Calculated properties

When Hf₂Zn₂In intermetallic in P4/mbm is calculated with DFT (r2SCAN), the unscreened plasma frequency is 3.27 eV, the square root of the mean-square Fermi velocity is 4.01 ×10⁵ m/s, the product of electrical resistivity ρ and carrier mean free path λ is 19.5 ×10⁻¹⁶ Ω m², the minimum plasma energy ħω_p is 2.99 eV, the largest principal plasma frequency is 3.78 eV and the ρλ product along the best axis is 13.5 ×10⁻¹⁶ Ω m².